Simulation summary

Compound, Space group, Method, Softest optical mode frequency at q = 0 (negative if unstable) [cm^-1]
tetragonal PtCo2FeN, "P4/mmm, no. 123", GGA-PBEsol, 111.7